1. WPt2 (space group Cmcm), (001) surface, 4.5 Å film: HSE03 calculated band gap 0.00 eV
2. GeSi5 (space group P2/c), neutral silicon vacancy (site 2 of 3), supercell size: 48 atoms, chemical potential limit: Ge-rich: DFT (LDA) (remark: doubtful: it includes the strain energy of another functional's geometry) formation energy 3.84 eV
3. CuMnRhSe4 (copper manganese rhodium selenide) (space group Imma), antimony on the selenium site (next to 1 Cu, 2 Mn and 1 Rh), 1 out of 16: DFT-PBEsol (remark: not the ground state) density of states within about 0.4 eV of the Fermi level 0.458 states/eV per atom, spin polarisation near the Fermi level -5.84 %, net spin moment of the cell 10.96 μB, largest spin moment on one atom 2.777 μB
4. Sr3In4Ge2 (space group C2/m), (010) surface, 6.9 Å film: DFT-PBEsol work function 3.52 eV
5. Cd3S2Se (space group Fdd2), (010)-oriented surface, 6.3 Å thin film: HSE12 ionization energy 6.58 eV
6. Be2SbN3 (space group Cmc21): DFT-HSE06 calculated band gap 3.24 eV
7. W-Mo-Rh-Co compound WMoRh2Co4 (space group Amm2), neutral rhodium antisite on the tungsten site, 32-atom supercell, elemental reference states: r²SCAN+rVV10 (remark: doubtful: it includes the strain energy of another functional's geometry) formation energy 0.64 eV
8. Ba-In-Ir-Sn compound BaIn2Ir4Sn4 (space group I-42m), (001)-oriented surface, 9.6 Å thin film: DFT-HSE06 calculated band gap 0.00 eV
9. Ca-Cu-Au-Al compound CaCuAu3Al8 (space group C2/m): MACE-MPA-0 (machine-learned potential) (remark: doubtful: the cell and its end members may not have kept one structure) energy of mixing from CaCu4Al8 and CaAu4Al8 in the I4/mmm structure -6.212 meV/atom
10. TaWSe4 (tantalum tungsten selenide) (space group Pmma), neutral tungsten vacancy, 24-atom supercell, elemental reference states: rev-vdW-DF2 (remark: doubtful: it includes the strain energy of another functional's geometry) formation energy 3.22 eV
11. InGa5Sb3As3 (space group Pmm2): SCAN0 (remark: doubtful) calculated band gap 0.36 eV
12. Fe-Co compound Fe4Co (space group Fmmm), (010)-oriented surface, 4.0 Å thin film: DFT-HSE06 work function 4.85 eV
13. Al2Te2ClI (space group Cm), neutral chlorine vacancy, 36-atom supercell, elemental reference states: rVV10 formation energy 3.39 eV
14. Zr2InN MAX phase, aluminum on the indium site, 1 out of 8: DFT-r2SCAN substitution energy 0.16 eV
15. Pd-Au-In compound Pd8AuIn2 (space group C2/m), (110)-oriented surface, 7.7 Å thin film: DFT-HSE06 calculated band gap 0.00 eV
16. Y2Sc2CSb2 (space group I4/mmm): DFT-PBEsol bulk modulus 87 GPa